First-principles data

## RuCuAg (I4mm), (110) in-plane biaxial strain of +0.5%
PBEsol results
(110) out-of-plane strain: -0.639 %

## In2Ga5As7 (P1), (100) in-plane biaxial strain of +2.4%
r2SCAN results
lattice constant a: 4.193 Å
unit-cell parameter b: 9.069 Å
lattice parameter c: 10.27 Å
density ρ: 5.205 g/cm^3
average nearest-neighbor distance: 2.494 Å
minimum first-shell coordination distance d_min of As: 2.448 Å

## Ruddlesden-Popper Sr2HfO4, (100) in-plane biaxial strain of +1.6%
PBE results
calculated min. direct gap: 3.866 eV

## AgLaNCl (R3m), (0001) in-plane biaxial strain of +3%
SevenNet-l3i5 (machine-learned potential) results
cell volume per atom: 21.6 Å³/atom

## rutile titania, (001) in-plane biaxial strain of -1%
r2SCAN results
calculated min. direct gap: 2.221 eV
experiment: unstrained TiO2 (rutile, P42/mnm): smallest direct gap = 3.2 eV

## ScAl5N6 (P3m1)
PBEsol results
remark: without LO-TO splitting
highest phonon wavenumber at q = 0 (without LO–TO splitting): 829 1/cm

## rhombohedral FeF3 (R-3c)
RPBE results
remark: not the ground state; doubtful
me*: 2.28 mₑ

## Bi3SbS3Te3, freestanding sheet
PBE results
me*: 0.11 mₑ

## Pt2GaSb (Pmn21), (001) in-plane biaxial strain of +2.4%
PBEsol results
cell volume per atom: 18.0 Å³/atom

## cristobalite-type boron phosphate, (001) in-plane biaxial strain of +2.25%
r2SCAN results
lattice constant a: 4.452 Å
lattice parameter c: 6.579 Å
density ρ: 2.693 g/cm^3
average nearest-neighbor distance: 1.476 Å
minimum first-shell coordination distance d_min of B: 1.466 Å
longest B–X distance (X = first-shell neighbor): 1.466 Å
experiment: unstrained BPO4 (high-cristobalite type, I-4): a = 4.332, c = 6.64 Å (X-ray diffraction), density = 2.802 g/cm³ (X-ray density)

## NaAuRe2O8 (I-4)
PET-OMAD-S (machine-learned potential) results
cell volume per atom: 13.7 Å³/atom

## Hg3Zn2Se2Te3 (R3m), +1.2% strain applied along the [11-20] axis
Stillinger-Weber (force field) results
cell volume per atom: 29.2 Å³/atom

## ordered In0.5Al1.5O3 (R3)
r2SCAN results
lattice constant a: 4.952 Å
lattice parameter c: 13.31 Å
density ρ: 5.142 g/cm^3
average nearest-neighbor distance: 1.893 Å

## ordered In0.5Al0.5P (P-4m2), +0.5% strain applied along the [001] axis
PBE0@PBE results
calculated min. direct gap: 3.192 eV
experiment: In0.5Al0.5P (alloy, F-43m): smallest direct gap = 2.61 eV (film, 6e+17 carriers per cm³, p-type cladding layer in laser structure, photoreflectance)

## LaLuO3 (lanthanum lutetium oxide) (P3m1), (0001) in-plane biaxial strain of +2%
PET-OMat-S (machine-learned potential) results
strain energy: 9.041 meV/atom
average in-plane stress (tensile positive): 4.801 GPa

## MoO3 (Pm-3m)
PET-MAD-S 1.6 (machine-learned potential) results
polycrystalline longitudinal sound velocity: 9.019 km/s
polycrystalline transverse sound velocity: 4.991 km/s
ΘD (elastic): 693.1 K
experiment: MoO3 (Pnma): Debye temperature = 340 K (calorimetric, specific heat)